Computed values

With r²SCAN, we obtain for a substitutional fluorine impurity (F_O) in amorphous InGaZnO4 (original local environment of the O site: 1 Ga at 1.90 Å, 1 Zn at 2.13 Å, 2 In at 2.18 and 2.25 Å) (remark: a learned potential made the glass; not checked against measurements; one site in one model) a Fermi level, counted upwards from the conduction band minimum, at which the ion takes two electrons and parts into a neutral O vacancy and a distant ion (charge +1) of 0.88 eV.